Calculated properties

With LDA, we obtain for alpha-molybdenum diboride(11-20) surface in P6/mmm, no. 191 (6.0 Å film) a DOS within ~0.2 eV of EF of 0.515 states/eV per atom.
Calculations on Mg3ZnAl3Ge2(10-10) surface in P-62m, no. 189 (5.8 Å film) with r2SCAN+rVV10 yield a surface formation energy of 1.03 J m-2.